First-principles data

We ran LDA on YGe2 (C2/m) (remark: doubtful: it includes the strain energy of another functional's geometry) and found that its energy relative to the AlB2 type structure is -35.09 meV/atom.